Simulation summary

PtCd2 in Fm-3m
functional: HISS
computed Eg: 0.00 eV

V10InGa in C2/m, +2% biaxial strain in the (100) plane
functional: HSE06 hybrid DFT
computed Eg: 0.00 eV